First-principles data

Formula; System; Theory; Remark; Formation energy change ΔE_form of the defect in charge state 0 for a -1.5% hydrostatic change in cell volume [meV]; Formation energy change ΔE_form of the defect in charge state 0 for a +1.5% hydrostatic change in cell volume [meV]; Change in defect formation energy at -2% biaxial strain in the (001) plane for charge state 0 [meV]; Change in defect formation energy at +2% biaxial strain in the (001) plane for charge state 0 [meV]; Formation enthalpy change of the defect in charge state 0 with uniaxial loading along [100] to -1% strain, preferred orientation [meV]; Formation enthalpy change of the defect in charge state 0 with uniaxial loading along [100] to +1% strain, preferred orientation [meV]
4H-silicon carbide; aluminum on the silicon site paired with magnesium on the silicon site, minimum-energy configuration at every charge state; HSE06 hybrid DFT; "the spin is unsure; not checked against measurements"; 242; -241; 559; -617; 103; -128